Relaxed structures from a DFT study of the ligand transfer F* + SiFCl3 → Cl* + SiF2Cl2, which hands Cl to a top Li atom (originally bonded to 5 F) on LiF(100)

They can include metastable forms and reference structures, such as a clean host or a free molecule. Learned potentials proposed many of the starting structures, and made any amorphous part.

A slab (Cl3F76Li75Si), relaxed in r2SCAN+rVV10 with the first 60 atoms held:
155
Lattice="11.5842 0 0 -5.4514 10.2214 0 0 0 25" pbc="T T F"
F 0 0 6
F 2.726 0.682 6
F 5.452 1.363 6
F 8.177 2.044 6
F -0.681 2.726 6
F 2.045 3.407 6
F 4.77 4.088 6
F 7.496 4.77 6
F -1.363 5.451 6
F 1.363 6.133 6
F 4.089 6.814 6
F 6.814 7.496 6
F -2.044 8.177 6
F 0.682 8.859 6
F 3.407 9.54 6
Li 7.155 0.34 6.057
Li 9.881 1.022 6.057
Li 1.022 1.703 6.057
Li 3.748 2.385 6.057
Li 6.473 3.066 6.057
Li 9.199 3.748 6.058
Li 0.341 4.429 6.057
Li 3.066 5.111 6.057
Li 5.792 5.792 6.057
Li -3.066 6.473 6.057
Li -0.341 7.155 6.058
Li 2.385 7.836 6.057
Li 5.111 8.518 6.057
Li -3.748 9.199 6.057
Li -1.022 9.881 6.058
Li 0 0 7.998
F 7.155 0.341 8.009
Li 2.725 0.681 7.998
F 9.881 1.022 8.008
Li 5.451 1.363 7.999
F 1.023 1.704 8.008
Li 8.177 2.044 7.998
F 3.748 2.385 8.009
Li -0.682 2.725 7.998
F 6.474 3.067 8.008
Li 2.044 3.407 7.998
F 9.2 3.748 8.008
Li 4.77 4.088 7.998
F 0.341 4.429 8.008
Li 7.495 4.77 7.998
F 3.067 5.111 8.009
Li -1.363 5.451 7.998
F 5.793 5.792 8.008
Li 1.363 6.133 7.998
F -3.066 6.474 8.008
Li 4.088 6.814 7.998
F -0.34 7.155 8.008
Li 6.814 7.495 7.998
F 2.385 7.837 8.009
Li -2.045 8.177 7.998
F 5.111 8.518 8.008
Li 0.681 8.858 7.998
F -3.747 9.199 8.008
Li 3.407 9.54 7.998
F -1.022 9.881 8.008
F 0 0 9.993
Li 7.154 0.342 9.994
F 2.726 0.682 9.994
Li 9.881 1.023 9.993
F 5.451 1.364 9.995
Li 1.023 1.704 9.993
F 8.177 2.045 9.994
Li 3.749 2.385 9.996
F -0.681 2.726 9.993
Li 6.472 3.067 9.995
F 2.046 3.407 9.995
Li 9.199 3.748 9.992
F 4.77 4.088 9.996
Li 0.342 4.429 9.994
F 7.496 4.77 9.994
Li 3.067 5.11 9.995
F -1.362 5.452 9.993
Li 5.791 5.791 9.994
F 1.364 6.133 9.994
Li -3.067 6.474 9.992
F 4.089 6.814 9.994
Li -0.34 7.155 9.992
F 6.814 7.494 9.993
Li 2.386 7.837 9.993
F -2.044 8.177 9.993
Li 5.111 8.518 9.993
F 0.682 8.859 9.993
Li -3.747 9.2 9.993
F 3.407 9.54 9.993
Li -1.022 9.882 9.994
Li 0.001 0.001 11.987
F 7.157 0.341 11.978
Li 2.726 0.682 11.989
F 9.88 1.023 11.978
Li 5.449 1.364 11.995
F 1.02 1.704 11.977
Li 8.177 2.044 11.988
F 3.748 2.386 11.989
Li -0.68 2.726 11.988
F 6.474 3.068 11.983
Li 2.046 3.405 11.995
F 9.2 3.748 11.978
Li 4.766 4.083 11.997
F 0.34 4.431 11.978
Li 7.495 4.77 11.989
F 3.068 5.111 11.983
Li -1.362 5.452 11.986
F 5.791 5.79 11.982
Li 1.363 6.133 11.988
F -3.065 6.474 11.977
Li 4.09 6.814 11.989
F -0.339 7.155 11.978
Li 6.815 7.496 11.988
F 2.385 7.837 11.977
Li -2.044 8.178 11.987
F 5.111 8.519 11.977
Li 0.681 8.86 11.987
F -3.75 9.196 11.975
Li 3.408 9.541 11.986
F -1.021 9.878 11.977
Li 7.155 0.339 13.928
Li 9.88 1.024 13.928
Li 1.022 1.702 13.928
Li 6.481 3.062 13.934
Li 9.203 3.75 13.923
Li 0.341 4.429 13.928
Li 3.06 5.115 13.934
Li 5.797 5.8 13.929
Li -3.061 6.476 13.924
Li -0.339 7.157 13.928
Li 2.386 7.84 13.923
Li 5.112 8.523 13.924
Li -3.749 9.199 13.926
Li -1.023 9.879 13.928
F 11.581 0 13.988
F 2.717 0.667 13.972
F 5.461 1.355 13.983
F 8.181 2.047 13.994
Li 3.734 2.361 13.974
F -0.683 2.726 13.99
F 2.033 3.412 13.983
F 4.771 4.09 14.014
F 7.502 4.776 13.983
F -1.361 5.452 13.99
F 1.364 6.138 13.994
F 4.091 6.823 13.983
F 6.815 7.497 13.989
F -2.042 8.174 13.988
F 0.683 8.857 13.99
F 3.406 9.542 13.99
F 3.737 2.368 16.15
Cl 6.358 3.496 16.836
Cl 3.492 5.211 16.835
Si 4.368 3.423 17.139
Cl 3.983 2.781 19.011

A slab (Cl3F76Li75Si), relaxed in r2SCAN+rVV10 with the first 60 atoms held:
155
Lattice="11.5842 0 0 -5.4514 10.2214 0 0 0 25" pbc="T T F"
F 0 0 6
F 2.726 0.682 6
F 5.452 1.363 6
F 8.177 2.044 6
F -0.681 2.726 6
F 2.045 3.407 6
F 4.77 4.088 6
F 7.496 4.77 6
F -1.363 5.451 6
F 1.363 6.133 6
F 4.089 6.814 6
F 6.814 7.496 6
F -2.044 8.177 6
F 0.682 8.859 6
F 3.407 9.54 6
Li 7.155 0.34 6.057
Li 9.881 1.022 6.057
Li 1.022 1.703 6.057
Li 3.748 2.385 6.057
Li 6.473 3.066 6.057
Li 9.199 3.748 6.058
Li 0.341 4.429 6.057
Li 3.066 5.111 6.057
Li 5.792 5.792 6.057
Li -3.066 6.473 6.057
Li -0.341 7.155 6.058
Li 2.385 7.836 6.057
Li 5.111 8.518 6.057
Li -3.748 9.199 6.057
Li -1.022 9.881 6.058
Li 0 0 7.998
F 7.155 0.341 8.009
Li 2.725 0.681 7.998
F 9.881 1.022 8.008
Li 5.451 1.363 7.999
F 1.023 1.704 8.008
Li 8.177 2.044 7.998
F 3.748 2.385 8.009
Li -0.682 2.725 7.998
F 6.474 3.067 8.008
Li 2.044 3.407 7.998
F 9.2 3.748 8.008
Li 4.77 4.088 7.998
F 0.341 4.429 8.008
Li 7.495 4.77 7.998
F 3.067 5.111 8.009
Li -1.363 5.451 7.998
F 5.793 5.792 8.008
Li 1.363 6.133 7.998
F -3.066 6.474 8.008
Li 4.088 6.814 7.998
F -0.34 7.155 8.008
Li 6.814 7.495 7.998
F 2.385 7.837 8.009
Li -2.045 8.177 7.998
F 5.111 8.518 8.008
Li 0.681 8.858 7.998
F -3.747 9.199 8.008
Li 3.407 9.54 7.998
F -1.022 9.881 8.008
F 0 0 9.993
Li 7.154 0.342 9.994
F 2.727 0.682 9.994
Li 9.881 1.023 9.993
F 5.451 1.364 9.995
Li 1.022 1.704 9.993
F 8.177 2.045 9.994
Li 3.749 2.385 9.996
F -0.681 2.726 9.993
Li 6.472 3.067 9.995
F 2.046 3.407 9.995
Li 9.199 3.748 9.992
F 4.77 4.088 9.996
Li 0.342 4.429 9.994
F 7.496 4.77 9.994
Li 3.067 5.11 9.995
F -1.362 5.452 9.993
Li 5.791 5.791 9.994
F 1.364 6.133 9.994
Li -3.067 6.474 9.992
F 4.089 6.814 9.994
Li -0.34 7.155 9.992
F 6.814 7.494 9.993
Li 2.386 7.837 9.993
F -2.044 8.177 9.993
Li 5.111 8.518 9.993
F 0.682 8.859 9.993
Li -3.747 9.2 9.993
F 3.407 9.54 9.993
Li -1.022 9.882 9.994
Li 0 0 11.987
F 7.157 0.341 11.978
Li 2.726 0.682 11.989
F 9.88 1.023 11.978
Li 5.449 1.364 11.996
F 1.019 1.704 11.976
Li 8.177 2.044 11.988
F 3.748 2.386 11.989
Li -0.68 2.726 11.988
F 6.474 3.068 11.983
Li 2.046 3.405 11.994
F 9.2 3.748 11.978
Li 4.766 4.083 11.997
F 0.34 4.431 11.978
Li 7.495 4.77 11.989
F 3.068 5.111 11.983
Li -1.361 5.452 11.986
F 5.791 5.79 11.982
Li 1.363 6.133 11.988
F -3.065 6.474 11.977
Li 4.09 6.814 11.989
F -0.339 7.155 11.978
Li 6.815 7.496 11.988
F 2.385 7.837 11.977
Li -2.044 8.178 11.986
F 5.111 8.519 11.977
Li 0.682 8.86 11.987
F -3.75 9.196 11.975
Li 3.408 9.541 11.986
F -1.021 9.878 11.977
Li 7.155 0.339 13.928
Li 9.88 1.024 13.928
Li 1.022 1.702 13.928
Li 6.481 3.062 13.934
Li 9.204 3.751 13.923
Li 0.342 4.429 13.928
Li 3.06 5.115 13.934
Li 5.797 5.8 13.929
Li -3.061 6.476 13.924
Li -0.34 7.157 13.928
Li 2.386 7.84 13.923
Li 5.112 8.523 13.924
Li -3.749 9.199 13.925
Li -1.023 9.879 13.928
F 11.581 0 13.988
F 2.717 0.667 13.972
F 5.461 1.355 13.983
F 8.181 2.047 13.994
Li 3.734 2.361 13.974
F -0.683 2.726 13.99
F 2.033 3.412 13.983
F 4.771 4.09 14.014
F 7.502 4.776 13.983
F -1.361 5.452 13.99
F 1.364 6.138 13.994
F 4.091 6.823 13.983
F 6.815 7.497 13.989
F -2.042 8.174 13.988
F 0.683 8.857 13.99
F 3.406 9.542 13.99
F 3.737 2.366 16.151
Cl 6.358 3.492 16.838
Cl 3.493 5.208 16.838
Si 4.368 3.42 17.141
Cl 3.982 2.776 19.011

A slab (Cl3F76Li75Si), relaxed in r2SCAN+rVV10 with the first 60 atoms held:
155
Lattice="11.5842 0 0 -5.4514 10.2214 0 0 0 25" pbc="T T F"
F 0 0 6
F 2.726 0.682 6
F 5.452 1.363 6
F 8.177 2.044 6
F -0.681 2.726 6
F 2.045 3.407 6
F 4.77 4.088 6
F 7.496 4.77 6
F -1.363 5.451 6
F 1.363 6.133 6
F 4.089 6.814 6
F 6.814 7.496 6
F -2.044 8.177 6
F 0.682 8.859 6
F 3.407 9.54 6
Li 7.155 0.34 6.057
Li 9.881 1.022 6.057
Li 1.022 1.703 6.057
Li 3.748 2.385 6.057
Li 6.473 3.066 6.057
Li 9.199 3.748 6.058
Li 0.341 4.429 6.057
Li 3.066 5.111 6.057
Li 5.792 5.792 6.057
Li -3.066 6.473 6.057
Li -0.341 7.155 6.058
Li 2.385 7.836 6.057
Li 5.111 8.518 6.057
Li -3.748 9.199 6.057
Li -1.022 9.881 6.058
Li 0 0 7.998
F 7.155 0.341 8.009
Li 2.725 0.681 7.998
F 9.881 1.022 8.008
Li 5.451 1.363 7.999
F 1.023 1.704 8.008
Li 8.177 2.044 7.998
F 3.748 2.385 8.009
Li -0.682 2.725 7.998
F 6.474 3.067 8.008
Li 2.044 3.407 7.998
F 9.2 3.748 8.008
Li 4.77 4.088 7.998
F 0.341 4.429 8.008
Li 7.495 4.77 7.998
F 3.067 5.111 8.009
Li -1.363 5.451 7.998
F 5.793 5.792 8.008
Li 1.363 6.133 7.998
F -3.066 6.474 8.008
Li 4.088 6.814 7.998
F -0.34 7.155 8.008
Li 6.814 7.495 7.998
F 2.385 7.837 8.009
Li -2.045 8.177 7.998
F 5.111 8.518 8.008
Li 0.681 8.858 7.998
F -3.747 9.199 8.008
Li 3.407 9.54 7.998
F -1.022 9.881 8.008
F 0 -0.001 9.993
Li 7.156 0.341 9.993
F 2.725 0.681 9.993
Li 9.881 1.022 9.992
F 5.452 1.363 9.992
Li 1.022 1.704 9.992
F 8.178 2.045 9.994
Li 3.748 2.386 9.994
F -0.681 2.726 9.994
Li 6.474 3.068 9.994
F 2.044 3.407 9.994
Li 9.199 3.748 9.995
F 4.771 4.09 9.995
Li 0.341 4.429 9.993
F 7.495 4.771 9.996
Li 3.067 5.112 9.994
F -1.364 5.452 9.995
Li 5.792 5.792 9.998
F 1.363 6.133 9.993
Li -3.068 6.473 9.996
F 4.09 6.814 9.997
Li -0.34 7.155 9.993
F 6.814 7.495 9.997
Li 2.386 7.836 9.994
F -2.044 8.176 9.994
Li 5.111 8.517 9.995
F 0.682 8.859 9.993
Li -3.749 9.197 9.994
F 3.408 9.54 9.995
Li -1.022 9.881 9.992
Li 0.001 0 11.987
F 7.156 0.341 11.978
Li 2.727 0.681 11.985
F 9.881 1.023 11.977
Li 5.451 1.364 11.987
F 1.022 1.704 11.976
Li 8.176 2.046 11.988
F 3.746 2.382 11.975
Li -0.681 2.727 11.986
F 6.474 3.064 11.978
Li 2.046 3.408 11.987
F 9.201 3.748 11.978
Li 4.771 4.09 11.991
F 0.34 4.43 11.978
Li 7.492 4.772 11.995
F 3.064 5.111 11.977
Li -1.363 5.452 11.989
F 5.793 5.793 11.989
Li 1.365 6.133 11.988
F -3.067 6.475 11.984
Li 4.092 6.813 11.997
F -0.339 7.155 11.977
Li 6.811 7.489 11.998
F 2.384 7.839 11.979
Li -2.043 8.178 11.988
F 5.112 8.519 11.983
Li 0.682 8.86 11.987
F -3.748 9.198 11.981
Li 3.407 9.54 11.989
F -1.02 9.882 11.976
Li 7.154 0.343 13.929
Li 9.881 1.026 13.922
Li 1.022 1.707 13.925
Li 3.745 2.381 13.924
Li 6.472 3.066 13.93
Li 9.2 3.746 13.928
Li 0.342 4.43 13.928
Li 3.066 5.109 13.929
Li -3.059 6.471 13.935
Li -0.335 7.157 13.922
Li 2.385 7.838 13.928
Li 5.103 8.523 13.934
Li -3.741 9.207 13.928
Li -1.019 9.881 13.929
F 0.002 0.008 13.984
F 2.727 0.683 13.987
F 5.452 1.359 13.99
F 8.177 2.043 13.991
F -0.682 2.727 13.99
F 2.041 3.406 13.988
F 4.761 4.074 13.974
F 7.506 4.763 13.984
F -1.359 5.455 13.995
Li 5.778 5.769 13.983
F 1.362 6.133 13.991
F 4.08 6.82 13.988
F 6.816 7.498 14.018
F -2.035 8.184 13.982
F 0.684 8.858 13.991
F 3.407 9.546 13.995
F 5.783 5.757 16.149
Cl 5.503 8.595 16.84
Cl -3.199 6.91 16.864
Si 6.393 6.815 17.148
Cl 5.996 6.161 19.013

A slab (Cl3F76Li75Si), relaxed in r2SCAN+rVV10 with the first 60 atoms held:
155
Lattice="11.5842 0 0 -5.4514 10.2214 0 0 0 25" pbc="T T F"
F 0 0 6
F 2.726 0.682 6
F 5.452 1.363 6
F 8.177 2.044 6
F -0.681 2.726 6
F 2.045 3.407 6
F 4.77 4.088 6
F 7.496 4.77 6
F -1.363 5.451 6
F 1.363 6.133 6
F 4.089 6.814 6
F 6.814 7.496 6
F -2.044 8.177 6
F 0.682 8.859 6
F 3.407 9.54 6
Li 7.155 0.34 6.057
Li 9.881 1.022 6.057
Li 1.022 1.703 6.057
Li 3.748 2.385 6.057
Li 6.473 3.066 6.057
Li 9.199 3.748 6.058
Li 0.341 4.429 6.057
Li 3.066 5.111 6.057
Li 5.792 5.792 6.057
Li -3.066 6.473 6.057
Li -0.341 7.155 6.058
Li 2.385 7.836 6.057
Li 5.111 8.518 6.057
Li -3.748 9.199 6.057
Li -1.022 9.881 6.058
Li 0 0 7.998
F 7.155 0.341 8.009
Li 2.725 0.681 7.998
F 9.881 1.022 8.008
Li 5.451 1.363 7.999
F 1.023 1.704 8.008
Li 8.177 2.044 7.998
F 3.748 2.385 8.009
Li -0.682 2.725 7.998
F 6.474 3.067 8.008
Li 2.044 3.407 7.998
F 9.2 3.748 8.008
Li 4.77 4.088 7.998
F 0.341 4.429 8.008
Li 7.495 4.77 7.998
F 3.067 5.111 8.009
Li -1.363 5.451 7.998
F 5.793 5.792 8.008
Li 1.363 6.133 7.998
F -3.066 6.474 8.008
Li 4.088 6.814 7.998
F -0.34 7.155 8.008
Li 6.814 7.495 7.998
F 2.385 7.837 8.009
Li -2.045 8.177 7.998
F 5.111 8.518 8.008
Li 0.681 8.858 7.998
F -3.747 9.199 8.008
Li 3.407 9.54 7.998
F -1.022 9.881 8.008
Li 7.153 0.341 9.995
F 2.722 0.674 9.996
Li 9.882 1.023 9.999
F 5.45 1.363 9.989
Li 1.019 1.703 9.998
F 8.177 2.045 9.99
Li 3.749 2.386 9.992
F -0.682 2.724 9.99
Li 6.475 3.065 9.996
F 2.046 3.406 9.988
Li 9.199 3.746 9.996
F 4.776 4.098 9.994
Li 0.342 4.428 9.995
F 7.495 4.781 9.998
Li 3.064 5.111 9.996
F -1.369 5.455 9.998
Li 5.787 5.782 9.985
F 1.364 6.133 9.99
Li -3.054 6.468 9.989
F 4.099 6.818 9.998
Li -0.34 7.157 9.999
F 6.815 7.497 9.974
Li 2.384 7.835 9.997
F -2.055 8.174 10
Li 5.1 8.526 9.989
F 0.68 8.857 9.991
Li -3.74 9.212 9.99
F 3.414 9.536 9.998
Li -1.02 9.877 9.998
F 6.135 10.211 10
Li 6.819 7.503 11.846
F 7.152 0.342 11.969
Li 2.731 0.691 11.986
F 9.877 1.018 11.974
Li 5.449 1.361 11.988
F 1.022 1.7 11.973
Li 8.175 2.044 11.987
F 3.752 2.392 11.963
Li -0.679 2.723 11.991
F 6.469 3.07 11.969
Li 2.044 3.405 11.988
F 9.2 3.751 11.972
Li 4.767 4.083 11.986
F 0.344 4.427 11.969
Li 7.496 4.777 12.003
F 3.072 5.108 11.969
Li -1.358 5.449 11.995
F 5.814 5.829 12.016
Li 1.364 6.131 11.987
F -3.102 6.495 12.026
Li 4.095 6.818 12.003
F -0.342 7.149 11.974
F 2.388 7.838 11.973
Li -2.05 8.172 12.019
F 5.146 8.496 12.026
Li 0.678 8.859 11.99
F -3.767 9.168 12.026
Li 3.403 9.542 11.995
F -1.026 9.878 11.973
Li 6.132 10.214 12.019
Li 7.149 0.342 13.935
F 2.753 0.727 13.941
Li 9.878 1.036 13.94
Li 1.017 1.721 13.945
Li 3.749 2.387 13.934
Li 6.48 3.046 13.93
Li 9.202 3.731 13.933
Li 0.346 4.425 13.936
F 7.472 4.774 13.941
Li 3.046 5.106 13.93
F 4.104 6.795 13.942
Li -0.327 7.159 13.94
Li 2.369 7.829 13.933
Li -1.005 9.883 13.945
F 11.567 0 13.97
F 5.462 1.361 13.973
F 8.178 2.051 13.976
F -0.682 2.722 13.975
F 2.038 3.416 13.974
F 4.758 4.068 13.985
F -1.338 5.427 13.974
Li 5.729 5.686 13.992
F 1.369 6.136 13.975
F -2.035 8.162 13.97
F 0.679 8.856 13.975
Li -3.664 9.341 14.026
F 3.375 9.55 13.974
Li -2.959 6.399 14.054
Li 4.995 8.577 14.055
F 6.851 7.558 14.722
F -3.716 9.251 15.975
Si 7.093 7.96 16.544
Cl 8.147 6.173 16.639
Cl 5.021 8.05 16.64
Cl -4.178 8.479 18.555
